DFT results

According to vdW-DF-cx, monoclinic Ag3Au8 [No. 12] (-3% biaxial strain in the (001) plane) has a calculated bandgap of 0.00 eV. According to HSE06+BSE, rhombohedral BiOF (bismuth oxide fluoride) [No. 166] has a binding energy of the first direct exciton of 0.422 eV and a 589 nm refractive index with excitonic contributions included of 2.341. As measured, BiOF (zavaritskite, P4/nmm) has a refractive index of 2.213 (at 589 nm). At the LAK level, triclinic C16H10HgN4O2 [No. 2] (remark: doubtful: it includes the strain energy of another functional's geometry) shows a heat of formation of -0.14 eV per atom. At the DFT (LDA) level, rhombohedral PdPtZr3Hf3 [No. 146] shows a density of electronic states g(E) within roughly 0.2 eV on either side of the Fermi level of 1.179 states/eV per atom.